Simulation summary

triclinic Ge4Se3S in P-1, No. 2, V(Se) center, site 2i at 0.3 0.3 0.35, in the growth that favours it most; r²SCAN+rVV10 with HSE06 band edges (remark: further charges may be stable); formation energy (charge +2, Fermi level at VBM): 0.95 eV; formation energy (charge +1, Fermi level at VBM): 1.61 eV; formation energy (charge 0, Fermi level at VBM): 1.88 eV; formation energy (charge -1, Fermi level at VBM): 2.69 eV; formation energy (charge -2, Fermi level at VBM): 3.59 eV
triclinic Ta3S5(10-1) slab in P1, No. 1, top layer half a layer of Ta, then 5 S; r2SCAN; WF: 4.83 eV
CePd2As2 in I4/mmm, (101) surface, ending in As over Pd; r2SCAN; shift of the outer As atoms toward the vacuum, relative to the slab midplane: -0.05 angstrom
Ga2O3 in Pbcn, N on O's site, site 8d at 0.15 0.39 0.4; r²SCAN with HSE06 band edges (remark: further charges may be stable); acceptor ionization energy (0/-): 2.32 eV; (0/-) acceptor level below the conduction band: 1.98 eV [observed: Ga2O3 (β, C2/m): defect level above the valence band = 0.165 eV (film, for N, acceptor)]
monoclinic zirconium oxide, nearest-neighbor Sr(Zr)–Ti(Zr) pair; HSE06 (remark: the host may rearrange around Sr_Zr–Ti_Zr(0)); total magnetisation (charge state 0): 0 Bohr magnetons
rhombohedral TlErS2(0001) slab in R-3m, No. 166, top layer half a layer of Tl, then S; r²SCAN+rVV10; γ_surf: 0.33 J/m2
HfVSi in P4/nmm, (001) surface, ending in Hf over Si; r2SCAN; WF: 2.94 eV
monoclinic NiAu2F8(001) slab in P21/c, No. 14, top layer F, then F and Au, from the bulk band edges; r²SCAN+U; ionization energy: 10.00 eV
rocksalt magnesia, vacancy-assisted diffusion of substitutional N on O sites, q = -1; HSE06; migration barrier for 3D percolation: 5.25 eV; highest solute-jump saddle-point energy E_sp: 5.25 eV
Zr3Zn3N in Fd-3m, (111) surface, ending in 3 Zn over 3 Zr; r2SCAN; WF: 4.00 eV
BaGdO2 in R-3m, (10-11) surface, ending in half a plane of Gd over O; r2SCAN; isotropic surface stress f (tensile positive): 0.5 N/m
orthorhombic Sr4(CN2)N2(100) slab in Pnma, No. 62, top layer Sr, then N, N and Sr, from the bulk band edges; r2SCAN (remark: The ionisation energy lies outside the usual range, so it may be wrong); ionization energy: 1.67 eV